{"formula": "rutile SnO₂", "case": "Al incorporated on the Sn sublattice paired with an O monovacancy, charge +2, spin 1/2, about Cs symmetry, nucleus: Sn with 6 O at 2.04 to 2.08 Å, 4.63 Å from the atom with the most spin", "xc": "DD-PBE0 on HSE06 geometries", "remark": "the isotropic part lacks core polarization", "isotropic ¹¹⁹Sn hyperfine coupling a [MHz]": 12.7, "axial ¹¹⁹Sn hyperfine coupling b (A∥ = a + 2b) [MHz]": 0.32}